{"compound": "Ru", "space_group": "P63/mmc", "system": "close-packed steps (A and B in turn) on the (0001) surface, unreconstructed, one layer high", "method": "r²SCAN+rVV10 on rescaled PBEsol geometries", "remark": "not checked against measurements; not converged with the slab's thickness or the k-mesh; not resolved from the numerical error", "step interaction parameter A (E_int/L = A/w² for step length L and terrace width w) [meV Å]": 207}
{"compound": "amorphous InGaZnO₄", "system": "O atom (bonded to 1 In, 1 Ga and 2 Zn at 1.87 to 2.15 Å), pristine, quenched model 3", "method": "HSE06 on r²SCAN geometries", "remark": "such values missed their lab check; a learned potential made the glass", "¹⁷O QCC (C_Q) [MHz]": -1.66}
{"compound": "α-quartz SiO2(0001) with 9.7 geminal silanols per nm²", "system": "ordered monolayer of the aminosilane C16H34F3NSi (O-H* + R-SiMe2(NMe2) → O-SiMe2R* + HNMe2, R = 12,12,12-trifluorododecyl), 2.44 molecules per nm², 2 per cell", "method": "BEEF-vdW on rev-vdW-DF2 geometries", "remark": "this kind of calculation missed its lab check; such changes were mostly too negative", "Φ_coated − Φ_uncoated (step in E_vac at zero band bending) [eV]": 0.04}
{"compound": "gas-phase reaction SnCl3(NEtMe) → SnCl3 + NEtMe", "method": "PBE0-D3(BJ)", "remark": "not checked against measurements", "DH_298 (bond dissociation enthalpy) [kJ mol⁻¹]": 229.7, "molar reaction entropy Δ_rS_m at 298 K and 1 bar [J/(mol K)]": 192}